Computed values

cadmium sulfide (P6₃mc), (0001) ESF by PBEsol on r2SCAN geometries -> potential energy offset for electrons across the fault, cation-face side minus anion-face side -0.102 eV
trimolybdenum silicide (Pm3̄n), one H atom captured by the Si monovacancy, H next to 3 Mo by DFT-r2SCAN (remark: rough, from a coarse k-mesh) -> relaxation volume ΔV_rel -3.0 Å3
the gas-phase silylation Rh(cod)Cp + SiH4 → Rh(SiH3)(cod) + CpH, cod: 1,5-cyclooctadiene by PBE0-D3(BJ)//ωB97X-D3(BJ) (remark: not checked against measurements; one step's saddle wasn't found in DFT) -> TS enthalpy at 298 K relative to separated reactants (singlet pathway, step 2 of 2) 123.8 kJ/mol
SiC (4H polytype, (0001) surface, each top Si singly H-terminated), etch step (*C)3SiH + HCl(g) → (*C)2SiHCl + *CH (HCl breaking the Si-C back bond), 0.98 nm² cell by HSE06-D3(BJ)//r2SCAN+rVV10 with a ωB97M-V cluster correction (remark: r2SCAN+rVV10 missed its lab check on barriers; on the hexagonally stacked one of this polytype's two terraces) -> E(TS) − E(adsorbed reactants) 2.87 eV, TS energy relative to isolated reactants 2.75 eV, reverse barrier 1.65 eV, overall reaction barrier, taken as the greatest climb from any state to one after it 2.87 eV
β-phase Ga₂O₃ (C2/m) doped on Ga sites to W/(W + Ga) = 1.67 at.% (6.3×10²⁰ W atoms/cm³), periodic array of neutral dopants, site beside 6 O, at the undoped r2SCAN lattice, site symmetry m, no spin-orbit coupling by LAK on r2SCAN geometries (remark: not checked against measurements; dopant states pin the Fermi level, so the carrier count is an estimate) -> CB velocity ratio (doped/undoped, corrected for zone folding, at the EF expected for 1 e⁻ per dopant) 0.99, spectral weight retained by the unfolded CB at the energy that one electron per dopant would fill it to 98 %, W contribution to the conduction band at the energy reached by filling it with one electron per dopant 1.0 %, replaced-atom character of the undoped conduction band at the energy corresponding to a filling of one electron per dopant 0.9 %
hydroxylated monoclinic HfO2(-111), with 2.3 terminal OH and 2.3 bridging OH per nm², reaction O-H* + AlMe2Cl → O-AlMeCl* + CH4 (first ligand exchange), 1.31 nm² cell by HSE06-D3(BJ)//r2SCAN+rVV10 (remark: not checked against measurements) -> E(pre-reaction complex) − E(surface) − E(gas-phase reactant) -2.70 eV, final-state energy with the by-product desorbed, referenced to the isolated reactants -3.57 eV, net energy change from isolated reactants to isolated products at the most favorable site examined -3.74 eV, ΔE_rxn from separated reactants to products still adsorbed on the surface -3.70 eV, energy change on desorption of the product molecule (adsorbed → gas) 0.14 eV
wurtzite aluminum nitride (P6₃mc), manganese at an interstitial site (Mnᵢ), charge +1, no free-carrier scattering, 1e20 defects/cm³ by PBEsol (partly with r2SCAN force constants) + T-matrix and Boltzmann transport (remark: the same calculation in r2SCAN missed its lab check on dopants that give free carriers; the defect's scattering is probably a little low) -> κL (⊥ c, 300 K) 170 W/(m K), c-axis lattice thermal conductivity κL at 300 K 160 W/(m K)
(2×2)-O/Ru(0001) (0.25 ML, hcp hollow), F atom (bonded to 3 Ru of the surface) of reacted CF (split into CO (with O from the slab, on Ru) and F (on Ru)), coverage 0.99 per nm² by r2SCAN on r2SCAN+rVV10 geometries (remark: other products may be lower) -> net Bader charge of the fluorine atom in the ground state -0.66 e, Bader atomic charge q(F) in the core-hole final state, hole charge counted -0.05 e, core-hole-induced increase in the adsorbate's Bader electron count (overestimates CT) 0.41
Ge + Sb system (two neutral atoms in free space), lowest electronic state found, relative to the separate atoms by scalar-relativistic r2SCAN (remark: not checked against measurements) -> pair interaction energy at an interatomic distance of 0.7 Å 785.0 eV, pair interaction energy at an interatomic distance of 0.8 Å 479.7 eV, pair interaction energy at an interatomic distance of 0.9 Å 292.0 eV, pair interaction energy at an interatomic distance of 1 Å 179.3 eV, pair interaction energy at an interatomic distance of 1.1 Å 112.3 eV, pair interaction energy at an interatomic distance of 1.2 Å 71.58 eV
hexagonal lanthanum oxide (P3̄m1), oxygen vacancy (V(O)), charge +1, spin 1/2, on the O site with 6 La at a mean 2.73 Å, about D3d symmetry, nucleus: O with 4 La at 2.36 to 2.48 Å, 2.36 Å from the atom with the most spin, mean of 6 alike by r2SCAN on HSE06 geometries -> e²qQ/h for ¹⁷O -0.77 MHz, Voronoi spin population of the atom 0.034 electrons
hydrogen interstitial (H_i) in low-density amorphous InGaZnO₄, density 5.24 g/cc, mean over sites by DD-PBE0 (remark: a learned potential made the glass; not checked against measurements) -> E_CBM − ε(+1/-1) (hydride only for q = -1) -0.24 eV
BuNH2 adsorbed on diamond(100)-(2×1), with one H on each dimer atom, coverage 0.99 per nm², intact by RPBE-D3//r2SCAN+rVV10 (remark: not checked against measurements) -> binding energy to the surface (negative if bound) -0.43 eV
decomposition of surface-bound BCl₃ to surface-bound BCl₂ and Cl on Mo(321) with 23.4 coadsorbed B atoms per nm², 1.11 nm² cell by r2SCAN+rVV10//rev-vdW-DF2 (remark: not checked against measurements; the surface itself rearranges; the layer rearranges into a lower form than its reference; an adsorbed state may be short-lived; the layer has a lower arrangement that the search missed) -> reaction energy with each species adsorbed separately -0.24 eV
nickel monoaluminide (Pm3̄m), sulfur at an interstitial site (Sᵢ), under 1 bar each of H2S and H2, if no compound forms by PBEsol on rescaled r2SCAN geometries (remark: not checked against measurements) -> log10 of the equilibrium concentration of dissolved S in atoms per host atom at 100 °C -54.5, log10 of the equilibrium concentration of dissolved S in atoms per host atom at 400 °C -31.0, log10 of the equilibrium concentration of dissolved S in atoms per host atom at 800 °C -20.0
the gas-phase ion-pair formation e⁻ + Zr(SH) → Zr⁺ + SH⁻ + e⁻ by B2GP-PLYP-D3(BJ)//ωB97X-D3(BJ) (remark: not checked against measurements; a ground state's spin is unsure; an atom's spin-orbit lowering may be too small; the neutral has a lower form) -> 0 K thermochemical limit for the reaction 7.80 eV
clean (110) surface of tungsten, reaction Mo(cht)(CO)3 → C10H7MoO3* + H* (by C-H scission; Mo(cht)(CO)3 = tricarbonyl(cycloheptatriene)molybdenum) at a full inhibitor layer of aniline (bound by aniline → C6H6N* + ½ H2; 2.0 per nm²), 1.48 nm² cell, gas at 10 Pa by transition-state theory on rev-vdW-DF2//r2SCAN+rVV10 (remark: not checked against measurements; with estimated vibrations) -> Arrhenius activation energy for reaction from the adsorbed state (250 °C) 0.16 eV, lg(k/s⁻¹) for the reaction starting from the adsorbed state, 250 °C 11.6, log10 of the reverse rate constant in s⁻¹ at 250 °C 7.5, log10 of the probability of reaction per gas-surface collision at 250 °C -0.1
H-decorated C_Si near the (001) Si–SiO₂ interface, 3.8 Å into the Si from interface 1 by TASK (remark: one site in one model; the same calculation in HSE06 missed its lab check) -> energy of the 0/-1 charge transition level above the valence-band maximum of silicon 0.88 eV
the gas-phase reaction Si(CH3)3(OH) → Si(CH2)(CH3)2 + H2O by PBE0-D3(BJ) (remark: the same calculation in ωB97M-V missed its lab check on main-group barriers; the saddle lies below the separated products) -> activation enthalpy at 298 K (one step) 292.5 kJ/mol, ΔS‡ at 298 K and 1 bar for one step -3 J/(mol K)
hydroxylated rutile SnO2(110), with 4.7 terminal OH and 4.7 bridging OH per nm², reaction OH* + MeSO3H → O3SMe* + H2O (surface group's replacement), 1.29 nm² cell by RPBE//r2SCAN+rVV10 (remark: not checked against measurements; sensitive to the slab's thickness) -> transition-state energy relative to an intermediate 0.75 eV, ETS relative to separated reactants 0.56 eV, energy barrier of the reverse surface reaction, from adsorbed products 0.86 eV, max(Ej − Ei) over all states i and later states j of the reaction path, including the desorbed state 0.75 eV
MoO₂Cl₂ + Al(C₂H₅)₃ → MoO₂(C₂H₅)Cl + Al(C₂H₅)₂Cl (gas-phase ligand exchange) by ωB97M-V//ωB97X-D3(BJ) (remark: not checked against measurements) -> heat of reaction ΔH at 298 K -69.9 kJ/mol, ΔGr at 1 bar and 100 °C -74.8 kJ/mol, ΔGr at 1 bar and 200 °C -76.2 kJ/mol, ΔGr at 1 bar and 300 °C -77.7 kJ/mol, ΔGr at 1 bar and 400 °C -79.2 kJ/mol
AlZr₅Sb₃ (P6₃/mcm), r2SCAN structure by DFT-PBEsol -> ballistic conductance per unit area across the (0001) plane 0.276 ×10¹⁵ S/m², ballistic conductance per unit area across the (101̄0) plane 0.249 ×10¹⁵ S/m², ballistic conductance per unit area across the (112̄0) plane 0.248 ×10¹⁵ S/m², ballistic conductance per unit area across the (101̄1) plane 0.271 ×10¹⁵ S/m²
clean Si₀.₇₅Ge₀.₂₅(001)-(2×1) strained to Si (−1.0%), reaction SiH3CH3(g) → SiH2CH3* + H* (dissociative adsorption) at the two atoms of one dimer (bare Si and bare Si), 2.36 nm² cell by rev-vdW-DF2//r2SCAN+rVV10 (remark: not checked against measurements; one random arrangement of the alloy) -> adsorption energy before reaction, E(adsorbed) − E(separated) -0.58 eV, reaction energy ΔE, separated reactants → product -2.05 eV
the aqueous reaction HCl + Ti(NH2)3(NHTi(NH2)3) → TiCl(NH2)3 + Ti(NH2)4, undissociated molecules at 1 mol/L in pure water, no explicit solvent by DLPNO-CCSD(T)/CBS//B3LYP-D4 plus ωB97M-V/SMD solvation (remark: checked against only a few measurements) -> ΔG of reaction (25 °C) -59.7 kJ/mol
bare Ta(110), reaction HfCl4 → HfCl2* + Cl* + Cl* (in which further bonds part too), 1.23 nm² cell, gas at 10 Pa by transition-state theory on optB88-vdW//r2SCAN+rVV10 (remark: r2SCAN+rVV10 missed its lab check on sticking probabilities; a higher saddle may lie on the way) -> lg(k/s⁻¹) for the reaction starting from the adsorbed state, 250 °C 12.7, log10 of the probability of reaction per gas-surface collision at 250 °C 0.0
Rh/TaC(100) (single adatom, bare surface) by transition-state theory on r2SCAN+rVV10 (remark: this method missed its lab check on barriers) -> hopping rate per path in the easiest direction at 25 °C 1.5e+06 s⁻¹, hopping rate per path in the easiest direction at 100 °C 1.9e+07 s⁻¹, hopping rate per path in the easiest direction at 250 °C 3.3e+08 s⁻¹, hopping rate per path in the easiest direction at 400 °C 1.6e+09 s⁻¹
gaseous TeOBr2, name: dibromooxotellurium by ωB97X-D3(BJ) -> ZPE correction 0.121 eV
amorphous Ta2O5 with 4.7 OH per nm², reaction O-H* + MoO2Cl2 → O-MoOCl2(OH)* at a full inhibitor layer of acetic acid (bound by AcOH + OH* → C2H3O2* + H2O; 3.9 per nm²), less one molecule per cell,, 1.27 nm² cell, gas at 10 Pa by transition-state theory on HSE06-D3(BJ)//r2SCAN+rVV10 (remark: not checked against measurements; from a constrained structure, not a true saddle; one patch of a glass that a learned potential made; other bonds change too; the product can fall back, so it assumes a further step that takes 1 s; the slab has a lower form; with estimated vibrations) -> log10(r_net / s⁻¹) per site at 250 °C, competing reactions neglected -6.8, log10(r_net / s⁻¹) per site at 400 °C, competing reactions neglected -5.7, log10(r_net / s⁻¹) per site at 550 °C, competing reactions neglected -7.0
otherwise hydrogen-terminated Ge(001) 2x1 surface, reaction GeH3* → GeH* + H2(g) (elimination from an adsorbed fragment; the group's H leaves with one of its own H atoms) at the two atoms of one dimer (Ge-GeH3 and Ge-H), 2.56 nm² cell by RPBE//r2SCAN+rVV10 (remark: not checked against measurements; the surface rearranged as it relaxed) -> energy change of reaction, final state = separated products 1.20 eV, surface reaction energy excluding product desorption 1.20 eV, energy needed to release the adsorbed product into the gas phase 0.00 eV
the reaction B2* → 2 B* on Ru/Si-terminated CsCl-type RuSi(110) by rev-vdW-DF2 -> stretched B–B distance of the dissociating bond in the transition state 2.71 Å, ν_imag of the transition state (magnitude, slab frozen) 102 cm^-1, total net Bader charge of the adsorbed species in the TS geometry -1.20 e, zero-point vibrational energy correction to the forward reaction barrier -0.03 eV
gaseous CrI2⁺, sextet, rearranged, cation of: chromium diiodide by B2GP-PLYP-D3(BJ)//ωB97X-D3(BJ) (remark: the quartet is spin-contaminated, so the true gap may differ much) -> change in electronic energy from sextet to quartet 0.16 eV
amorphous In-Zn oxide (In:Zn = 1:2), O atom (neighbours Zn at 1.92 Å (which has 3 O), Zn at 2.00 Å (5 O), In at 2.08 Å (4 O); 3.13 Å from the defect) at interstitial H (charge -1; as H on metal; nearest metals Zn at 1.6 Å, In at 2.3 Å, In at 2.5 Å, Zn at 2.8 Å and In at 3.1 Å) by DFT-r2SCAN (remark: such values missed their lab check; a learned potential made the glass; the structure isn't a minimum in HSE06; usually not the lowest form at this charge; includes a lasting rearrangement of the glass) -> ¹⁷O QCC (C_Q) -2.75 MHz, quadrupolar asymmetry parameter ηQ 0.68
Ni₄YSi (Cmmm), r2SCAN structure, axes c < a < b by DFT-PBEsol -> ballistic conductance per unit area across the (111) plane 0.670 ×10¹⁵ S/m²